Computed values

Formula, Case, Method, HOMO energy referenced to vacuum at the atom-bearing face [eV], E_LUMO vs. vacuum level on the side with the atom [eV]
"one Re atom on suspended single-layer 1H-MoSe2 with two adjacent Se2 double vacancies, each an empty column", "adatom at its adsorption site, supercell with 77 sheet atoms", r²SCAN+rVV10, -5.30, -4.71